Computed values

With DFT-HSE06, we obtain for Be at an interstitial site (Be_i) in 4H-SiC (at the energy minimum of the migration path) (remark: not checked against measurements) a lowest eigenvalue of the elastic dipole tensor in charge state +2, with the Fermi level at the VBM (positive for lattice expansion) of -1.8 eV, a middle principal elastic dipole moment at charge +2, Fermi level at VBM (sign convention: positive expands the crystal) of 7.1 eV and an elastic dipole tensor, max. principal value (q = +2, EF at VBM, > 0 for expansion) of 7.1 eV.
With DFT-HSE06, we obtain for N on O's site next to a vacancy of O in MgO [Fm-3m] (in its lowest form at each charge) (remark: not checked against measurements) a lowest eigenvalue of the elastic dipole tensor in charge state -1, with the Fermi level at the VBM (positive for lattice expansion) of 6.8 eV, a middle principal elastic dipole moment at charge -1, Fermi level at VBM (sign convention: positive expands the crystal) of 7.4 eV and an elastic dipole tensor, max. principal value (q = -1, EF at VBM, > 0 for expansion) of 7.7 eV.
With DFT-HSE06, we obtain for Bi on Si's site in β-Si3N4 [P63/m] (in its lowest form at each charge) (remark: not checked against measurements) a lowest eigenvalue of the elastic dipole tensor in charge state +1, with the Fermi level at the VBM (positive for lattice expansion) of 19.7 eV, a middle principal elastic dipole moment at charge +1, Fermi level at VBM (sign convention: positive expands the crystal) of 22.0 eV and an elastic dipole tensor, max. principal value (q = +1, EF at VBM, > 0 for expansion) of 22.2 eV.
With DFT-HSE06, we obtain for interstitial Ni in alpha-Al2O3 [R-3c] (in its lowest form at each charge) (remark: the supercell may bias an open shell's anisotropy; not checked against measurements) a lowest eigenvalue of the elastic dipole tensor in charge state +2, with the Fermi level at the VBM (positive for lattice expansion) of 7.6 eV, a middle principal elastic dipole moment at charge +2, Fermi level at VBM (sign convention: positive expands the crystal) of 7.6 eV and an elastic dipole tensor, max. principal value (q = +2, EF at VBM, > 0 for expansion) of 37.3 eV.
With DD-r2SCAN, we obtain for a Cl substitutional on O (ClO) in c-In2O3 (global-minimum configuration found for each charge state) (remark: not checked against measurements) a lowest eigenvalue of the elastic dipole tensor in charge state +1, with the Fermi level at the VBM (positive for lattice expansion) of 9.3 eV, a middle principal elastic dipole moment at charge +1, Fermi level at VBM (sign convention: positive expands the crystal) of 12.1 eV and an elastic dipole tensor, max. principal value (q = +1, EF at VBM, > 0 for expansion) of 19.7 eV.
With DFT-PBEsol, we obtain for a Li substitutional on Ta (LiTa) in θ-TaN (remark: not checked against measurements) a P_min, lowest principal value of the elastic dipole tensor Pij (P > 0 for expansion) of -15.4 eV, a middle principal value of the elastic dipole tensor Pij (positive = expands the crystal) of -1.4 eV and an elastic dipole tensor, max. principal value (> 0 for expansion) of -1.4 eV.
Calculations on B at an interstitial site (B_i) in bixbyite Sc2O3 (at the energy minimum of the migration path) with DFT-HSE06 (remark: a rival form or path lies close; not checked against measurements) yield a lowest eigenvalue of the elastic dipole tensor in charge state +3, with the Fermi level at the VBM (positive for lattice expansion) of 9.9 eV, a middle principal elastic dipole moment at charge +3, Fermi level at VBM (sign convention: positive expands the crystal) of 14.1 eV and an elastic dipole tensor, max. principal value (q = +3, EF at VBM, > 0 for expansion) of 16.4 eV.
With DFT-PBEsol, we obtain for interstitial Pd in diamond-cubic Ge [Fd-3m] (in the lowest form on its migration path) (remark: the same calculation in r2SCAN missed its lab check) an algebraically smallest eigenvalue of Pij, the elastic dipole tensor, in the 0 charge state (positive if the crystal expands) of 4.6 eV, an intermediate principal elastic dipole component, charge 0 (sign convention: positive = expansive) of 6.4 eV and a maximum eigenvalue of the elastic dipole tensor Pij for q = 0 (positive = expansive) of 6.4 eV.
With DFT-HSE06, we obtain for the Ge-H pair (Ge_Al–H_i) in aluminum nitride (AlN) (global-minimum configuration found for each charge state) (remark: not checked against measurements) an algebraically smallest eigenvalue of Pij, the elastic dipole tensor, in the 0 charge state (positive if the crystal expands) of 2.7 eV, an intermediate principal elastic dipole component, charge 0 (sign convention: positive = expansive) of 3.1 eV and a maximum eigenvalue of the elastic dipole tensor Pij for q = 0 (positive = expansive) of 8.5 eV.
With DFT-HSE06, we obtain for interstitial As (As_i) in gallium arsenide (GaAs) (global-minimum configuration found for each charge state) a lowest eigenvalue of the elastic dipole tensor in charge state +1, with the Fermi level at the VBM (positive for lattice expansion) of 9.3 eV, a middle principal elastic dipole moment at charge +1, Fermi level at VBM (sign convention: positive expands the crystal) of 10.4 eV and an elastic dipole tensor, max. principal value (q = +1, EF at VBM, > 0 for expansion) of 21.2 eV.
Calculations on F on O's site in monoclinic ZrO2 [P21/c] (in its lowest form at each charge) with DFT-HSE06 (remark: the supercell may bias an open shell's anisotropy; not checked against measurements) yield an algebraically smallest eigenvalue of Pij, the elastic dipole tensor, in the 0 charge state (positive if the crystal expands) of 0.4 eV, an intermediate principal elastic dipole component, charge 0 (sign convention: positive = expansive) of 1.8 eV and a maximum eigenvalue of the elastic dipole tensor Pij for q = 0 (positive = expansive) of 4.2 eV.
With DD-r2SCAN, we obtain for an oxygen divacancy (VO–VO) in monoclinic HfO2 [P21/c, no. 14] (global-minimum configuration found for each charge state) (remark: the pair may not be bound; the supercell may bias an open shell's anisotropy; not checked against measurements) a lowest eigenvalue of the elastic dipole tensor in charge state +3, with the Fermi level at the VBM (positive for lattice expansion) of -8.5 eV, a middle principal elastic dipole moment at charge +3, Fermi level at VBM (sign convention: positive expands the crystal) of 3.3 eV and an elastic dipole tensor, max. principal value (q = +3, EF at VBM, > 0 for expansion) of 5.9 eV.
Calculations on the B-vacancy pair (BSi–VO) in HfSiO4 [I41/amd, no. 141] (global-minimum configuration found for each charge state) with DFT-HSE06 (remark: the supercell may bias an open shell's anisotropy; not checked against measurements) yield a lowest eigenvalue of the elastic dipole tensor in charge state +2, with the Fermi level at the VBM (positive for lattice expansion) of -8.1 eV, a middle principal elastic dipole moment at charge +2, Fermi level at VBM (sign convention: positive expands the crystal) of -3.4 eV and an elastic dipole tensor, max. principal value (q = +2, EF at VBM, > 0 for expansion) of 5.7 eV.
With DFT-PBEsol, we obtain for the Ru–vacancy pair (RuCu–VCu) in Cu (at the energy minimum of the migration path) (remark: a rival form or path lies close; this method missed its lab check) a P_min, lowest principal value of the elastic dipole tensor Pij (P > 0 for expansion) of -1.2 eV, a middle principal value of the elastic dipole tensor Pij (positive = expands the crystal) of -1.2 eV and an elastic dipole tensor, max. principal value (> 0 for expansion) of -1.0 eV.
Calculations on the Ti–vacancy pair (TiRu–VRu) in Ru (at the energy minimum of the migration path) with DFT-PBEsol (remark: a rival form or path lies close; this method missed its lab check) yield a P_min, lowest principal value of the elastic dipole tensor Pij (P > 0 for expansion) of -6.5 eV, a middle principal value of the elastic dipole tensor Pij (positive = expands the crystal) of -5.9 eV and an elastic dipole tensor, max. principal value (> 0 for expansion) of -2.6 eV.
With DD-r2SCAN, we obtain for the B-H pair (B_Si–H_i) in Si2N2O [Cmc21, no. 36] (global-minimum configuration found for each charge state) (remark: not checked against measurements) an algebraically smallest eigenvalue of Pij, the elastic dipole tensor, in the 0 charge state (positive if the crystal expands) of -7.6 eV, an intermediate principal elastic dipole component, charge 0 (sign convention: positive = expansive) of -4.2 eV and a maximum eigenvalue of the elastic dipole tensor Pij for q = 0 (positive = expansive) of 6.0 eV.
With DFT-r2SCAN, we obtain for a F substitutional on O (FO) in alpha-BeO (global-minimum configuration found for each charge state) (remark: not checked against measurements) a lowest eigenvalue of the elastic dipole tensor in charge state +1, with the Fermi level at the VBM (positive for lattice expansion) of 0.8 eV, a middle principal elastic dipole moment at charge +1, Fermi level at VBM (sign convention: positive expands the crystal) of 0.8 eV and an elastic dipole tensor, max. principal value (q = +1, EF at VBM, > 0 for expansion) of 7.0 eV.
With DFT-HSE06, we obtain for the C-N pair (CO–NO) in beta-Ga2O3 (global-minimum configuration found for each charge state) (remark: not checked against measurements) a lowest eigenvalue of the elastic dipole tensor in charge state -1, with the Fermi level at the VBM (positive for lattice expansion) of -4.4 eV, a middle principal elastic dipole moment at charge -1, Fermi level at VBM (sign convention: positive expands the crystal) of 9.7 eV and an elastic dipole tensor, max. principal value (q = -1, EF at VBM, > 0 for expansion) of 12.4 eV.
Calculations on P on N's site next to interstitial H in wurtzite GaN [P63mc] (in its lowest form at each charge) with DFT-r2SCAN (remark: not checked against measurements) yield a lowest eigenvalue of the elastic dipole tensor in charge state +1, with the Fermi level at the VBM (positive for lattice expansion) of 20.6 eV, a middle principal elastic dipole moment at charge +1, Fermi level at VBM (sign convention: positive expands the crystal) of 25.2 eV and an elastic dipole tensor, max. principal value (q = +1, EF at VBM, > 0 for expansion) of 30.3 eV.
Calculations on a Rh substitutional on Ni (RhNi) in MnP-type NiSi [Pnma, no. 62] with RPBE (remark: not checked against measurements) yield a P_min, lowest principal value of the elastic dipole tensor Pij (P > 0 for expansion) of 3.2 eV, a middle principal value of the elastic dipole tensor Pij (positive = expands the crystal) of 4.4 eV and an elastic dipole tensor, max. principal value (> 0 for expansion) of 5.5 eV.
Calculations on interstitial B in HfZrO4 [Pc] (an ordered alloy, in the lowest form on its migration path) with DFT-PBEsol (remark: a rival form or path lies close; not checked against measurements) yield a lowest eigenvalue of the elastic dipole tensor in charge state +3, with the Fermi level at the VBM (positive for lattice expansion) of 0.4 eV, a middle principal elastic dipole moment at charge +3, Fermi level at VBM (sign convention: positive expands the crystal) of 11.7 eV and an elastic dipole tensor, max. principal value (q = +3, EF at VBM, > 0 for expansion) of 19.0 eV.
With DFT-r2SCAN, we obtain for interstitial Mn in zinc-blende SiGe [F-43m] (an ordered alloy, in its lowest form at each charge) (remark: not checked against measurements) a lowest eigenvalue of the elastic dipole tensor in charge state +1, with the Fermi level at the VBM (positive for lattice expansion) of 3.7 eV, a middle principal elastic dipole moment at charge +1, Fermi level at VBM (sign convention: positive expands the crystal) of 4.9 eV and an elastic dipole tensor, max. principal value (q = +1, EF at VBM, > 0 for expansion) of 4.9 eV.
With DD-r2SCAN, we obtain for the Ga-Cu pair (Ga_Si–Cu_i) in Si (global-minimum configuration found for each charge state) an algebraically smallest eigenvalue of Pij, the elastic dipole tensor, in the 0 charge state (positive if the crystal expands) of 4.4 eV, an intermediate principal elastic dipole component, charge 0 (sign convention: positive = expansive) of 4.4 eV and a maximum eigenvalue of the elastic dipole tensor Pij for q = 0 (positive = expansive) of 5.3 eV.
With DD-r2SCAN, we obtain for C on N's site in BN [F-43m] (in its lowest form at each charge) (remark: not checked against measurements) a lowest eigenvalue of the elastic dipole tensor in charge state +1, with the Fermi level at the VBM (positive for lattice expansion) of 8.4 eV, a middle principal elastic dipole moment at charge +1, Fermi level at VBM (sign convention: positive expands the crystal) of 8.4 eV and an elastic dipole tensor, max. principal value (q = +1, EF at VBM, > 0 for expansion) of 9.3 eV.